First-principles data

With PBEsol, we obtain for the band of the bend of SiH bonded to three Si (4 modes per cell) at the reacting site after the step Si-H* + RuCp2 → Si-Ru(C5H5)* + CpH on 2×1-reconstructed (100) face of silicon with one hydrogen atom chemisorbed on every dimer atom (1.2 nm² surface cell) (remark: not checked against measurements; the product may have lower forms; rough, from few k-points) an infrared intensity (per cell, summed over both in-plane directions) of 1100 km/mol.
Calculations on the band of the bend of CH bonded to two C (mixed with the C-C stretch of CH bonded to two C; the 2nd highest in wavenumber of 6 such; one mode per cell) at the reacting site after the step O-H* + SiPh(OMe)3 → O-SiPh(OMe)2* + MeOH on SiO₂ (amorphous, surface OH: 4.1 nm⁻²) (1.5 nm² surface cell) with PBEsol (remark: not checked against measurements; one small patch, and a learned potential made the glass; the product may have lower forms; rough, from few k-points) yield an infrared intensity (per cell, summed over both in-plane directions) of 19 km/mol.